compound  symmetry  case  theory  result
FeB-type HfSi  -  -  r²SCAN  maximum first-shell Si–neighbour separation r$_{max}$ 2.878 angstrom
TiSi3C4  Amm2  +1.5% uniaxial strain along [010]  r²SCAN  maximum first-shell Si–neighbour separation r$_{max}$ 1.950 angstrom; mean ε$_{trans}$ -0.378 %
PdNi$_{3}$Si$_{4}$  Amm2  +2% (100) biaxial strain  r²SCAN  maximum first-shell Si–neighbour separation r$_{max}$ 2.963 angstrom; lattice strain perpendicular to the (100) planes -2.821 %
Au4SnSiBi4  Pm  +0.75% biaxial strain in the (001) plane  PBEsol  maximum first-shell Si–neighbour separation r$_{max}$ 2.504 angstrom; lattice strain perpendicular to the (001) planes -1.070 %
Si$_{7}$C  Amm2  -  PBEsol  maximum first-shell Si–neighbour separation r$_{max}$ 2.387 angstrom
TiGaSi  Cmcm  -  r²SCAN  maximum first-shell Si–neighbour separation r$_{max}$ 3.167 angstrom
Zn$_{4}$Si$_{3}$GeN$_{8}$  P1  under 1.5 GPa  r²SCAN  maximum first-shell Si–neighbour separation r$_{max}$ 1.756 angstrom; dilatation ΔV/V -0.711 %
thortveitite (Sc$_{2}$Si$_{2}$O$_{7}$)  C2/m  -0.5% [001] uniaxial strain  r²SCAN  maximum first-shell Si–neighbour separation r$_{max}$ 1.632 angstrom; mean ε$_{trans}$ 0.168 %
HP1-SiS$_{2}$  P2$_{1}$/c  +0.8% [010] uniaxial strain  HSE06+D3  maximum first-shell Si–neighbour separation r$_{max}$ 2.132 angstrom
TiMo$_{2}$TaSi$_{4}$  Pmm2  -1.5% [010] uniaxial strain  r²SCAN  maximum first-shell Si–neighbour separation r$_{max}$ 3.138 angstrom; mean ε$_{trans}$ 0.615 %
NbMo$_{4}$Si  Amm2  -  r²SCAN  maximum first-shell Si–neighbour separation r$_{max}$ 3.238 angstrom
In$_{4}$SiGeS$_{2}$Te$_{4}$  Amm2  under 1.5 GPa  PBEsol  maximum first-shell Si–neighbour separation r$_{max}$ 2.335 angstrom; dilatation ΔV/V -3.051 %
Li$_{3}$Ti$_{3}$Ir$_{3}$SnSi$_{2}$  Imm2  +0.75% (100) biaxial strain  HSE06  maximum first-shell Si–neighbour separation r$_{max}$ 2.627 angstrom; lattice strain perpendicular to the (100) planes -0.455 %
RbSiH$_{2}$  C2  +1% (100) biaxial strain  r²SCAN  maximum first-shell Si–neighbour separation r$_{max}$ 1.543 angstrom; lattice strain perpendicular to the (100) planes -0.881 %
open-framework Si (Si24)  Cmcm  +1% biaxial strain in the (010) plane  HSE06  maximum first-shell Si–neighbour separation r$_{max}$ 2.386 angstrom; lattice strain perpendicular to the (010) planes -0.390 %
Cu$_{2}$CdSiS$_{2}$Te$_{2}$  C2  +2% [001] uniaxial strain  HSE06  maximum first-shell Si–neighbour separation r$_{max}$ 2.165 angstrom; mean ε$_{trans}$ -0.740 %
Mg2SiO4  Cmc21  -  r²SCAN  maximum first-shell Si–neighbour separation r$_{max}$ 1.878 angstrom
Si$_{2}$CN$_{4}$  Aea2  +0.5% (001) biaxial strain  r²SCAN  maximum first-shell Si–neighbour separation r$_{max}$ 1.733 angstrom; lattice strain perpendicular to the (001) planes -0.213 %
SnSiGe$_{2}$  Pmm2  -2.4% [100] uniaxial strain  r²SCAN  maximum first-shell Si–neighbour separation r$_{max}$ 2.575 angstrom; mean ε$_{trans}$ 0.560 %
SiGe  Fmmm  -1.5% biaxial strain in the (001) plane  r²SCAN  maximum first-shell Si–neighbour separation r$_{max}$ 2.416 angstrom; lattice strain perpendicular to the (001) planes 1.092 %
SiO$_{2}$  P2$_{1}$  under 4 GPa  PBEsol  maximum first-shell Si–neighbour separation r$_{max}$ 1.621 angstrom; dilatation ΔV/V -15.32 %
GeSi$_{3}$C$_{6}$  Cm  under 5 GPa  r²SCAN  maximum first-shell Si–neighbour separation r$_{max}$ 1.929 angstrom; dilatation ΔV/V -2.225 %
Ge$_{2}$SiN$_{4}$  Imma  -0.75% (001) biaxial strain  r²SCAN  maximum first-shell Si–neighbour separation r$_{max}$ 1.904 angstrom; lattice strain perpendicular to the (001) planes 0.606 %
Sn$_{3}$SiGe$_{4}$  Amm2  -0.5% (100) biaxial strain  r²SCAN  maximum first-shell Si–neighbour separation r$_{max}$ 2.594 angstrom; lattice strain perpendicular to the (100) planes 0.278 %